We ran r2SCAN on hexagonal MgZrAu2Ga2 (#187) and found that its ε″ (interband, 0.5 eV) is 17, its ε″ (interband, 0.75 eV) is 32, its ε″ (interband, 1 eV) is 31, its ε″ (interband, 1.25 eV) is 19, its ε″ (interband, 1.5 eV) is 21 and its ε″ (interband, 2 eV) is 16.

When hexagonal Sc3Pd2Ag3 (#189) is calculated with r2SCAN, the atomic volume is 18.8 Å³ per atom.